Simulation summary

| Formula | Space group | Functional | Mean atomic volume [Å3/atom] |
|---|---|---|---|
| monoclinic Nb$_2$Mo$_2$S$_3$Se$_5$ | Cm, #8 | r²SCAN+D3(BJ) | 20.1 |
| monoclinic Sr$_3$Ga$_2$P$_4$ | C2/c, #15 | MACE-MPA-0+D3(BJ) (machine-learned potential) | 24.2 |
| orthorhombic Mn$_3$Re$_3$Cd$_2$Ge$_4$ | Cmmm, #65 | r²SCAN+rVV10 | 17.5 |
| tetragonal CsCd$_4$PAs$_2$ | P4/mmm, #123 | r2SCAN meta-GGA | 27.4 |